First-principles data

When tetragonal CsKAl2Pb2 (P4mm) is calculated with HSE06, the computed bandgap is 0.00 eV.
We ran r2SCAN+D3(BJ) on monoclinic InCl2Br (Cm) and found that its computed bandgap is 3.56 eV.
We ran rev-vdW-DF2 on triclinic AgAuBr2Cl2 (P-1) (-1.5% isotropic strain within the (001) plane) and found that its computed bandgap is 0.37 eV.
We ran PBEsol on tetragonal Al2Se5 (I4/m) (-1% strain applied along the [100] axis) and found that its computed bandgap is 1.65 eV.